Simulation summary

## low-cristobalite SiO2(101) carrying 4.9 single silanol (≡Si–OH) sites per nm², etch step (*O)3SiH + HF(g) + H2O(g) → (*O)2SiHF + *OH + H2O(g) (HF breaking the Si-O back bond, with H2O as the proton's relay), simulation cell of 1.63 nm²
r2SCAN+rVV10 results
remark: not checked against measurements; a better way to the gas may need less
E_des of the gaseous product: 0.52 eV